Computed values

DD-RSH-CAM run on tetragonal ordered Cs0.5Rb0.5PbBr3 (P4/mmm), strained +2.4% in shear between [110] and [001] (remark: doubtful: the k-points may have missed a band edge, or a crossing of bands) finished: theoretical minimum direct energy gap = 2.914 eV
GGA-PBEsol run on ScWMo4 (C2/m), -2% uniaxial strain along [001] finished: DOS near EF (about ±0.2 eV) = 0.620 states/eV per atom, strain energy per atom = 6.925 meV atom⁻¹, stress along the uniaxial loading direction (positive for tension) = -6.915 GPa
GGA-PBEsol run on Ga3NAs2 (P3m1) finished: V/N = 18.8 Å³/atom
HSE run on trigonal Ta-W-Mo compound Ta2W3Mo4 (P-3m1) finished: DOS near EF (about ±0.2 eV) = 0.266 states/eV per atom
vdW-DF2 run on rock-salt SrO finished: electron band mass = 0.53 m0 [experimental value: electron mass 0.77 m_e (polaron, Hall mobility)]
r2SCAN+D4 run on hexagonal AsSeBr (P63mc) finished: reciprocal of the direction-averaged inverse hole effective mass = 0.773 m0
WC run on cubic Li9NTe3 (Pm-3m) finished: electron band mass = 0.31 m0
GGA-PBEsol run on tetragonal EuAgTeF (P4/nmm), fixed EuAgSeF cell finished: average distance from each atom to its closest neighbor = 2.616 Å, average of the 4 shortest interatomic distances from the Te site = 2.791 Å